First-principles data

The (010) surface plane of Cd3Se2Te (Fdd2) (19.8 Å film) was studied in HSE06, where its E_vac − E_CBM equals 4.30 eV.
The (010) surface plane of Ba2GeNAs (P21/m) (6.3 Å film) was studied in LDA, where its E_vac − E_CBM equals 2.43 eV.
The (010) surface plane of SrAu2SnSe4 (I222) (15.8 Å film) was studied in PBEsol, where its E_vac − E_CBM equals 4.31 eV.
The (110) surface plane of CdSnBi2 (I-42d) (4.7 Å film) was studied in r2SCAN, where its E_vac − E_CBM equals 4.09 eV.
Within HSE12, the (100) surface plane of Sr2CuGaO3S (P4/nmm) (9.6 Å film) is found to have an E_vac − E_CBM of 2.30 eV.
The (11-20) surface plane of Cr2InCl6 (P-31m) (12.4 Å film) was studied in HSE06, where its E_vac − E_CBM equals 5.42 eV.
The (001) surface of Sr3SeTe2 (Immm) (6.9 Å film) was studied in mBEEF, where its E_vac − E_CBM equals 2.74 eV.
Within LDA, the (001) surface plane of ZnSb2 (P43212) (10.5 Å film) is found to have an E_vac − E_CBM of 3.83 eV.
Within r2SCAN, the (001) surface of Li9BiSb2 (Immm) (13.9 Å film) is found to have an E_vac − E_CBM of 2.63 eV.
The (110) surface plane of ordered Cd0.5Zn0.5S (I-42d) (6.0 Å film) was studied in HSE12s, where its E_vac − E_CBM equals 3.52 eV.
Within LDA, a (110)-oriented slab of La3CuO6 (about 10 Å thick (on the ordered crystal's own axes), with S for the outermost O) is found to have an E_vac − E_CBM of 5.32 eV.
The (010) surface of MgCdTe2 (Cm) (4.6 Å film) was studied in r2SCAN, where its E_vac − E_CBM equals 3.07 eV.
The (11-20) surface plane of FrKCl2 (R-3m) (7.0 Å film) was studied in HSE12s+SOC, where its E_vac − E_CBM equals 1.39 eV.
Within HSE06+D3, a sheet of Hf3Zr2S4Se6 (Cm) (2 layers) (remark: doubtful) is found to have an E_vac − E_CBM of 5.00 eV.
Within HSE06, the (010) surface plane of Ga3Al2N2Sb3 (Cm) (3.8 Å film) is found to have an E_vac − E_CBM of 3.34 eV.
The (110) surface plane of K2YO6I (Fm-3m) (8.7 Å film) was studied in HSE12, where its E_vac − E_CBM equals 3.14 eV.
The (11-20) surface of LaZrSbO6 (P312) (10.8 Å film) was studied in HSE12s, where its E_vac − E_CBM equals 3.29 eV.
The (111) surface plane of Cs2PoI6 (Fm-3m) (6.8 Å film) was studied in HSE06, where its E_vac − E_CBM equals 3.69 eV.
The (110) surface plane of ZrNH (F-43m) (7.0 Å film) was studied in r2SCAN, where its E_vac − E_CBM equals 2.53 eV.
Within PBEsol, the (11-20) surface plane of MgCd4Se2Te3 (R3m) (4.5 Å film) is found to have an E_vac − E_CBM of 3.56 eV.
The (010) surface plane of Al2Si2O7 (P21/c) (14.0 Å film) was studied in LAK, where its E_vac − E_CBM equals 3.22 eV.
The (11-20) surface plane of KNaTeBr6 (P312) (14.7 Å film) was studied in LDA, where its E_vac − E_CBM equals 5.15 eV.
The (11-20) surface of OsTlO3 (R-3) (10.7 Å film) was studied in HSE06, where its E_vac − E_CBM equals 4.20 eV.
The (100) surface plane of NaMg2AlS4 (I-42m) (9.0 Å film) was studied in r2SCAN, where its E_vac − E_CBM equals 3.59 eV.
A free-standing 2D crystal of Hf3S2SeTe3 (R3) (1 layer) was studied in mBEEF, where its E_vac − E_CBM equals 4.87 eV.
Within r2SCAN+D3(BJ), the (100) surface plane of In3Al2N2P3 (Imm2) (7.5 Å film) is found to have an E_vac − E_CBM of 4.27 eV.
Within HSE06, the (110) surface plane of ordered In0.5Ga0.5Bi (I-42d) (6.9 Å film) is found to have an E_vac − E_CBM of 4.02 eV.
Within PBEsol, the (010) surface plane of CdSiN2 (Pna21) (16.7 Å film) is found to have an E_vac − E_CBM of 4.19 eV.
Within r2SCAN+rVV10, the (010) surface plane of SrCrMn2F8 (Cmmm) (11.1 Å film) (remark: not the ground state) is found to have an E_vac − E_CBM of 2.91 eV.
The (010) surface of RuPSe (P21/c) (5.9 Å film) was studied in rev-vdW-DF2, where its E_vac − E_CBM equals 4.86 eV.
Within HSE06, the (110) surface plane of Ag2SiAs2 (I-42d) (7.2 Å film) is found to have an E_vac − E_CBM of 3.80 eV.
The (100) surface of Rb2VCl3F (Immm) (4.2 Å film) was studied in AM05 (remark: not the ground state), where its E_vac − E_CBM equals 2.06 eV.